DFT results

When Ca$_3$Ag$_3$As$_2$P in P$\bar{6}$ is calculated with PBEsol, the energy relative to the ordered P$\bar{6}$2m structure is -4.957 meV atom⁻¹.
We ran LDA (VWN) on ordered Ta$_{0.5}$Nb$_{0.5}$N in P$\bar{6}$ (remark: doubtful: it includes the strain energy of another functional's geometry) and found that its energy relative to the ordered P$\bar{6}$2m structure is -1.612 meV atom⁻¹.